First-principles data

Calculations on Mg6Ag2Zn (P-3m1) with r²SCAN yield a ρλ along the worst axis of 13.2 ×10⁻¹⁶ Ω m².
Calculations on Y6Mg5Ag (Cmmm) with r²SCAN yield a ρλ along the worst axis of 22.2 ×10⁻¹⁶ Ω m².
Calculations on Au5InGe (P4/mmm) with r²SCAN yield a ρλ along the worst axis of 12.8 ×10⁻¹⁶ Ω m².
Calculations on NiPtZn6 (Fmmm) with r²SCAN yield a ρλ along the worst axis of 11.7 ×10⁻¹⁶ Ω m².
Calculations on CaAgIn4 (Cmcm) with r²SCAN yield a ρλ along the worst axis of 30.3 ×10⁻¹⁶ Ω m².
Calculations on Sr3Zn3Si (C2/m) with r²SCAN yield a ρλ along the worst axis of 51.9 ×10⁻¹⁶ Ω m².
With r²SCAN, we obtain for V8CrAl2 (C2/m) a ρλ along the worst axis of 52.6 ×10⁻¹⁶ Ω m².
Calculations on Cs2CaYbP2 (P-4m2) with r2SCAN+rVV10 yield a ρλ along the worst axis of 671 ×10⁻¹⁶ Ω m².
Calculations on SrAgZnGe2 (I-4m2) with r²SCAN yield a ρλ along the worst axis of 22.8 ×10⁻¹⁶ Ω m².
With r²SCAN, we obtain for La2Rh6SnB (R-3m) a ρλ along the worst axis of 24.4 ×10⁻¹⁶ Ω m².
With r²SCAN, we obtain for ZrCu5 (P6/mmm) a ρλ along the worst axis of 9.78 ×10⁻¹⁶ Ω m².
Calculations on MnCu4Zn (C2/m) with r²SCAN yield a ρλ along the worst axis of 17.3 ×10⁻¹⁶ Ω m².
Calculations on Sr3Rh2Zn (R-3c) with r²SCAN yield a ρλ along the worst axis of 66.3 ×10⁻¹⁶ Ω m².
Calculations on BiHfSnO6 (P42nm) with r²SCAN yield a ρλ along the worst axis of 674 ×10⁻¹⁶ Ω m².
Calculations on Ti3Zn4Ga2 (C2/m) with r²SCAN yield a ρλ along the worst axis of 30.9 ×10⁻¹⁶ Ω m².
Calculations on Ba2Ag2Al3 (C2/m) with r²SCAN yield a ρλ along the worst axis of 74.9 ×10⁻¹⁶ Ω m².
With r²SCAN, we obtain for Sc2MgC (R-3m) a ρλ along the worst axis of 72.4 ×10⁻¹⁶ Ω m².
Calculations on Sc4Ir2PtZn (R-3m) with r²SCAN yield a ρλ along the worst axis of 17.2 ×10⁻¹⁶ Ω m².
Calculations on Ta3MoMn2 (P4/mmm) with r²SCAN yield a ρλ along the worst axis of 15.8 ×10⁻¹⁶ Ω m² and a degree of transport spin polarisation of -6 %.
With r2SCAN+rVV10, we obtain for In3SnSe4 (I4/mmm) a ρλ along the worst axis of 18.7 ×10⁻¹⁶ Ω m².
With r²SCAN, we obtain for ScTaNb2C4 (P2/m) a ρλ along the worst axis of 13.4 ×10⁻¹⁶ Ω m².
With r²SCAN, we obtain for Co2FeAl (P4/mmm) a ρλ along the worst axis of 14.0 ×10⁻¹⁶ Ω m² and a degree of transport spin polarisation of 80 %.
Calculations on Hf2AlGe3 (Amm2) with r²SCAN yield a ρλ along the worst axis of 33.8 ×10⁻¹⁶ Ω m².
Calculations on Ti3Ir5 (Cmmm) with r²SCAN yield a ρλ along the worst axis of 17.0 ×10⁻¹⁶ Ω m².